{"compound": "reaction Pt(PF₃)* → Pt* + PF₃* on Si-terminated PtSi(011) (axes b < a < c) precovered with 10.1 Si per nm²", "system": "surface cell area 1.58 nm²", "method": "rev-vdW-DF2", "remark": "the saddle has no imaginary mode on a rigid slab", "TS Pt···P distance (bond cleavage) [Å]": 3.82, "net Bader charge of the adsorbate at the transition state [e]": -1.36, "ZPE(TS) − ZPE(reactant state) [eV]": -0.04}